## GeO₂ in I4₁/amd, #141
PW91 results
energy of formation: -1.58 eV/atom
lab value: GeO2 (phase not stated): formation enthalpy -128.6 kcal/mol (298 K)

## ZnTe
rSCAN results
energy of formation: -0.56 eV/atom
lab value: formation enthalpy -119.2 kJ/mol (zincblende, 298 K)

## WSnTe₄ in P3m1, #156
rVV10 results
energy of formation: 0.16 eV/atom

## Pb2TiSnO6 in Pmm2
PBE results
energy of formation: -1.82 eV/atom

## ordered Sn₀.₅Si₀.₅O₂ in R3̄m, #166
LAK results
remark: doubtful: it includes the strain energy of another functional's geometry
energy of formation: -2.25 eV/atom

## BaSrHf2O6 in P4/mmm
PBEsol results
energy of formation: -3.39 eV/atom

## In₃GaAl₃As₇ in R3m, #160
PBE+D3 results
remark: doubtful: it includes the strain energy of another functional's geometry
energy of formation: -0.33 eV/atom

## Li2Fe2PAs in P4mm
LDA results
remark: doubtful: it includes the strain energy of another functional's geometry
energy of formation: -0.67 eV/atom

## Pb₂LaNbO₆ in Pmm2, #25
PBE results
energy of formation: -2.14 eV/atom

## Ge₇C in P3m1, #156
PBEsol results
energy of formation: 0.34 eV/atom

## CSi₁₁ in R3, #146
LDA results
energy of formation: 0.09 eV/atom

## Zn2PbTe3 in P3m1
rev-vdW-DF2 results
energy of formation: -0.29 eV/atom

## AgCu₂FeF₇ in C2/c, #15
PBE+U results
energy of formation: -1.89 eV/atom

## W₂Mo₂GeSi₇ in P4mm, #99
r²SCAN results
energy of formation: -0.32 eV/atom

## Ga4AsPN2 in P-42m
PBEsol results
energy of formation: -0.21 eV/atom

## Ga₅AlP₂As₄ in R3, #146
PET-OMAD-S+D3(BJ) (machine-learned potential) results
energy of formation: -0.31 eV/atom

## Cd₂SeSO₈ in Pm, #6
SevenNet-0 (machine-learned potential) results
energy of formation: -1.14 eV/atom

## Pb₆ZnSe₇ in R3̄m, #166
PBE results
remark: doubtful: it includes the strain energy of another functional's geometry
energy of formation: -0.52 eV/atom

## Hf3Sb2S3 in P-62m
PBEsol results
energy of formation: -0.99 eV/atom

## Ge3Si2C in Cm
PBEsol results
energy of formation: 0.38 eV/atom

## Sn4Ta4C5Ge3 in P3m1
PBE results
remark: doubtful: it includes the strain energy of another functional's geometry
energy of formation: 0.41 eV/atom

## Sr₂HfSnO₆ in C2/m, #12
LDA results
energy of formation: -3.16 eV/atom

## Mo₄GaS₈ in F4̄3m, #216
PBE results
remark: doubtful: it includes the strain energy of another functional's geometry
energy of formation: -0.83 eV/atom

## Al₃BP₂As₂ in Pmm2, #25
PBEsol results
energy of formation: -0.26 eV/atom